DFT results

## wurtzite GaN (P63mc), Be on Ga's site next to interstitial F, charge -1, spin 1/2, about Cs symmetry, nucleus: Ga with 4 N at 1.92 to 1.96 Å, 1.92 Å from the atom with the most spin, mean of 2 alike
PBEsol on HSE06 geometries results
C<sub>Q</sub>(⁶⁹Ga): 18.5 MHz
Voronoi spin population of the atom: -0.003 electrons